Task: estimate the SevenNet-0 (machine-learned potential) result for PtPdCa₂O₆ (#149).
Answer: shear modulus (Hill average) 32.70 GPa, Young's modulus (Hill average) 87.85 GPa, highest zone-centre vibration of the computed cell 606.6 cm⁻¹, energy of mixing from CaPdO3 and CaPtO3 in the P6322 structure -3.716 meV/atom, Poisson's ratio (Hill average) 0.343 and longitudinal speed of sound in a polycrystal 4.936 km/s

Task: estimate the DFT (PBEsol) result for CoFe₂B₂ (#127).
Answer: bulk modulus 270 GPa

Q: What does DFT (r2SCAN) give for a substitutional F impurity at the O site (next to 2 Ru) in RuTaBa₂O₆ (#65) (sublattice concentration 1/18)?
A: The lattice constant a is 8.145 Å, the lattice constant b is 8.144 Å, the lattice constant c is 4.077 Å, the mean distance from the doped site to its 2 nearest neighbours is 2.149 Å and the change in volume per atom is 0.923 %.

Q: What does DFT (PBEsol) give for the (112̄0) surface plane of PdMg₃ (#194) (film thickness 11.5 Å)?
A: The work function is 3.9 eV.

Q: What does hybrid DFT (HSE06) give for a neutral H interstitial defect in AlGa₅P₃As₃ (#156) (supercell size: 36 atoms, reference: pure elements) (remark: doubtful: it includes the strain energy of another functional's geometry)?
A: The formation energy is 2.3 eV.

Task: estimate the hybrid DFT (HSE06) result for a substitutional Bi impurity at the Sb site in ScSr₂SbO₆ (#12) (sublattice concentration 1/4).
Answer: theoretical widest gap near the Fermi level 4.200 eV and theoretical gap between filled and empty levels 4.200 eV

Q: What does vdW-DF-cx give for ordered Ta₀.₅Nb₂.₅In (#139)?
A: The density of states within about 0.4 eV of the Fermi level is 0.673 states/eV per atom.

Task: estimate the DFT (PBEsol) result for Cu₂Pt₂Co (#166).
Answer: theoretical band gap 0.0 eV